DFT results

r2SCAN+rVV10 predicts that I4/mmm In(101) on P4/nmm LaOCl(001) (remark: this method failed a lab check: work of separation) has a work of separation W_sep of 0.260 J/m^2.